DFT results

PtSnS2Se2 (space group C2/m)
functional: r2SCAN+rVV10
remark: doubtful
electron effective mass m*: 0.42 m_0

BiOBr (space group Pnma)
functional: r²SCAN
electron effective mass m*: 0.59 m_0

Ga2In2P3As (space group Amm2)
functional: LDA
electron effective mass m*: 0.05 m_0

GeSn3Si2N8 (space group Pm)
functional: r²SCAN
electron effective mass m*: 0.26 m_0

ordered SnSe0.5S1.5 (space group P-3m1), two-dimensional (2D) nanosheet, 1-layer
functional: r2SCAN+D3(BJ)
electron effective mass m*: 0.36 m_0

ordered Cd0.25Mg0.75Te (space group Pm)
functional: PBEsol
electron effective mass m*: 0.15 m_0

ZrNI (space group R-3m)
functional: r2SCAN+rVV10
electron effective mass m*: 0.84 m_0

Nb3TaLi4O12 (space group R3)
functional: r²SCAN
remark: doubtful
electron effective mass m*: 1.32 m_0